First-principles data

GeH4 on suspended monolayer hexagonal BN, adsorbed without dissociation, 0.74/nm² by r2SCAN+rVV10 -> minimum nonbonded Ge(ads)···N(surf) distance 3.47 Å, largest Δr(Ge–H) upon adsorption 0.002 Å